DFT results

With rev-vdW-DF2, we obtain for the reaction Rh(cod)(Cp)* → Rh(cyclo[CH2CH2CHCHCH2CHCHCH])(Cp)* + H* on Rh(211) precovered with 1.1 (Cp) per nm² (1.78 nm² cell, cod: 1,5-cyclooctadiene) a C-H distance in the transition state (breaking bond) of 1.50 Å, a magnitude of the transition state's imaginary frequency (rigid slab) of 922 cm-1, a net Bader charge on the adsorbate in the transition state of -0.30 e and a zero-point correction to the forward barrier of -0.18 eV.